DFT results

compound; space group; theory; remark; formation energy [eV/atom]
WHfMoO6; P1; GGA-PBEsol; not the ground state; -2.0
BCu2InSeTe3; P1; GGA-PBEsol; -; 0.0
Ca2AuIn; P4/mmm; GGA-PBEsol; -; -0.6
Ga4AlBAs6; P3m1; GGA-PBEsol; -; -0.2
CaCdZn2Te4 (calcium cadmium zinc telluride); P-4m2; HSE; doubtful: it includes the strain energy of another functional's geometry; -0.8
NbRh2Hg; I4/mmm; LDA; -; -0.4
Hf2CSb; P63/mmc; MACE-MPA-0 (machine-learned potential); -; -0.8
RbMgBiBr6 (rubidium magnesium bismuth bromide); P312; HSE; -; -1.4
Bi3I4SbTe4; P3m1; MS1; doubtful: it includes the strain energy of another functional's geometry; -0.3
BGaLi2S4; I-4; rSCAN; doubtful: it includes the strain energy of another functional's geometry; -1.1
Ti2InSi (titanium indium silicide); P4/mmm; PET-OMat-S (machine-learned potential); -; -0.4
Ge3Sn; C2/m; LDA; -; 0.0
ordered CuAl0.75Ga0.25Ge; I4mm; GGA-PBEsol; -; 0.0
Al4AsSe3; I4/mmm; RPA@r2SCAN; -; -0.5
Ge2O6Zr; P-31m; WC; -; -2.3
CGe2Sn; R3m; r2SCAN+SOC; doubtful: it includes the strain energy of another functional's geometry; 0.5
Cs2AgTaSe4 (cesium silver tantalum selenide); Fddd; PET-MAD-S 1.6 (machine-learned potential); -; -1.2
antiperovskite Ba3OSn; Pm-3m; LDA; -; -1.6
CdHg5S2Se4; P1; HSE; -; -0.4
MgCaO2; Pmmn; r²SCAN; -; -3.0
VTaCN; P-6m2; GGA-PBEsol; -; -0.8
Y2RuPtZn intermetallic; Imm2; HSE; -; -0.8
CaBeZn2O4 (calcium beryllium zinc oxide); I-42m; HSE; -; -2.1
InAlSi2; P4/mmm; r2SCAN-L; -; 0.4